Calculated properties

According to RPBE//rev-vdW-DF2, AlH3(N(CH3)3) adsorbed on Al/Ir-terminated IrAl(110) precovered with 3.9 Al per nm² (1.02 nm² cell) (remark: the same calculation in rev-vdW-DF2 missed its lab check on clean surfaces; the surface itself rearranges; it may split as it lands) has a ΔΔE_ads vs. clean surface (positive = weaker binding) of 1.59 eV.